Simulation summary

Calculations on RuRh2 in Immm, No. 71 with GGA-PBEsol yield a wavenumber of the lowest-lying optical phonon at the Brillouin zone centre (negative if imaginary) of 159.8 cm-1, an electron-phonon coupling strength λ of 0.394 and an electron mean free path at 300 K of 8.050 nm. Calculations on C in R-3m, No. 166 with vdW-DF-C09 yield a wavenumber of the lowest-lying optical phonon at the Brillouin zone centre (negative if imaginary) of 24.47 cm-1. Calculations on Ag2ZnSiTe4 in I-4, No. 82 with GGA-PBEsol yield a wavenumber of the lowest-lying optical phonon at the Brillouin zone centre (negative if imaginary) of 28.68 cm-1. Calculations on BaCa3S4 in Cmmm (+4.5% shear strain between [001] and [100]) with r²SCAN yield a wavenumber of the lowest-lying optical phonon at the Brillouin zone centre (negative if imaginary) of 85.07 cm-1, a ⟨ε∞⟩ of 4.590 and a directionally averaged long-wavelength refractive index of 2.142. Calculations on TlIrTe2 in P-3m1, No. 164 (cell parameters taken from KIrTe2) with SG4 yield a wavenumber of the lowest-lying optical phonon at the Brillouin zone centre (negative if imaginary) of 32.51 cm-1. With PET-OMat-S (machine-learned potential), we obtain for Ta3Cr2 in R-3m, No. 166 a wavenumber of the lowest-lying optical phonon at the Brillouin zone centre (negative if imaginary) of 131.8 cm-1. Calculations on NbCo2Cu in Fm-3m, No. 225 with PET-OMAD-S (machine-learned potential) yield a wavenumber of the lowest-lying optical phonon at the Brillouin zone centre (negative if imaginary) of 196.4 cm-1. Calculations on ordered Cd0.6Hg0.4S in R3m, No. 160 with Stillinger-Weber (force field) yield a wavenumber of the lowest-lying optical phonon at the Brillouin zone centre (negative if imaginary) of 40.63 cm-1. Calculations on Sr2Zn2In2GaPb3 in C2, No. 5 with GGA-PBEsol yield a wavenumber of the lowest-lying optical phonon at the Brillouin zone centre (negative if imaginary) of 19.80 cm-1. With MACE-MPA-0 (machine-learned potential), we obtain for CuScO2 in Pna21 a wavenumber of the lowest-lying optical phonon at the Brillouin zone centre (negative if imaginary) of 19.99 cm-1. Calculations on Ca2La4Sn2PN in I4/mmm with r²SCAN yield a wavenumber of the lowest-lying optical phonon at the Brillouin zone centre (negative if imaginary) of -26.54 cm-1. Calculations on Cd3ZnSe2Te2 in R3m with r²SCAN yield a wavenumber of the lowest-lying optical phonon at the Brillouin zone centre (negative if imaginary) of 26.99 cm-1. With GGA-PBEsol, we obtain for Sc2AuIn in P4/mmm (at 1 GPa) a wavenumber of the lowest-lying optical phonon at the Brillouin zone centre (negative if imaginary) of 76.92 cm-1. Calculations on CoPdAg2In in P3m1, No. 156 with PET-OMat-S (machine-learned potential) yield a wavenumber of the lowest-lying optical phonon at the Brillouin zone centre (negative if imaginary) of 72.98 cm-1. Calculations on MgLaCuP2 in P3m1 (-1.6% biaxial strain in the (11-20) plane) with GGA-PBEsol yield a wavenumber of the lowest-lying optical phonon at the Brillouin zone centre (negative if imaginary) of 102.1 cm-1. With EAM (force field), we obtain for β1-Cu3Al (+2% strain along [001], no Poisson relaxation) a wavenumber of the lowest-lying optical phonon at the Brillouin zone centre (negative if imaginary) of 150.6 cm-1. Calculations on AlB2-type MgB2 in P6/mmm (+4.5% shear strain between [1-100] and [11-20]) with GGA-PBEsol yield a wavenumber of the lowest-lying optical phonon at the Brillouin zone centre (negative if imaginary) of 323.6 cm-1. Calculations on cubic CaGeO3 perovskite in Pm-3m, No. 221 with HSE yield a wavenumber of the lowest-lying optical phonon at the Brillouin zone centre (negative if imaginary) of 128.8 cm-1. Calculations on Zr2CuPdAl2 in C2/m, No. 12 with r²SCAN yield a wavenumber of the lowest-lying optical phonon at the Brillouin zone centre (negative if imaginary) of 107.2 cm-1. Calculations on LiCu2AsS4 in I-42m with HSE yield a wavenumber of the lowest-lying optical phonon at the Brillouin zone centre (negative if imaginary) of 79.86 cm-1. Calculations on Ni2AuIn in P4/mmm, No. 123 (cell parameters taken from Pd2AuIn) with PET-OMat-S (machine-learned potential) yield a wavenumber of the lowest-lying optical phonon at the Brillouin zone centre (negative if imaginary) of 56.24 cm-1. Calculations on CuAl4InO8 in R3m, No. 160 (cell parameters taken from CuAl4GaO8) with GGA-PBEsol yield a wavenumber of the lowest-lying optical phonon at the Brillouin zone centre (negative if imaginary) of 89.92 cm-1. With r²SCAN+D4, we obtain for KCuCl2 in I-42d, No. 122 a wavenumber of the lowest-lying optical phonon at the Brillouin zone centre (negative if imaginary) of 50.34 cm-1, a ⟨ε∞⟩ of 3.168 and a directionally averaged long-wavelength refractive index of 1.780. Calculations on HfW2N in Cmmm, No. 65 with HSE yield a wavenumber of the lowest-lying optical phonon at the Brillouin zone centre (negative if imaginary) of 99.73 cm-1.